First-principles data

diffusion of the Si vacancy along the (101) twin boundary in MnP-type NiSi; r²SCAN (remark: not checked against measurements); point-defect segregation energy from bulk NiSi (negative if exothermic) 0.07 eV